First-principles data

formula; space group; method; result
hexagonal Ge3LaV(11-20) surface; P63/mmc; r2SCAN+rVV10; work function 4.4 eV
rhombohedral Te2TlTm; R-3m; PBEsol; PBEsol gap of the bands other than f, at the valence in the Hubbard-I limit 0.4 eV